DFT results

rev-vdW-DF2 predicts that mullite-type Bi2Ga4O9 has a C33 of 199 GPa, a C44 of 61.1 GPa and a C66 of 69.6 GPa.